DFT results

According to BEEF-vdW, SrBeAsH (P4/nmm) has a computed widest gap near the Fermi level of 1.234 eV and a computed gap between filled and empty levels of 1.234 eV. According to PBEsol, the (100) surface of Al4Si (I4/m) (12.5 Å film) has a work function of 4.20 eV.